With PBE+D3(BJ), we obtain for Zn4Te3S (P-43m) (-1.6% biaxial strain in the (001) plane) a directionally averaged hole effective mass (harmonic mean) of 0.210 m0, a strain energy of 2.837 meV/atom and a half-trace of the in-plane stress tensor (compression negative) of -1.171 GPa.

With GLLB-SC, we obtain for ordered Ge0.5Si0.5O2 (Pmn2_1) a directionally averaged hole effective mass (harmonic mean) of 1.300 m0.

With PBEsol, we obtain for CsKAgSbCl6 (P4/nmm) (remark: doubtful) a directionally averaged hole effective mass (harmonic mean) of 0.378 m0.

Calculations on lithium formate monohydrate (LiCH3O3) with r²SCAN+D3(BJ) (remark: doubtful) yield a directionally averaged hole effective mass (harmonic mean) of 5.804 m0.